Calculated properties

Compound & Symmetry & Functional & Resistivity–mean free path product along the worst axis [×10⁻¹⁶ Ω m²] \\
\hline
Pd6Pt2Sb & Immm & r²SCAN & 13.9 \\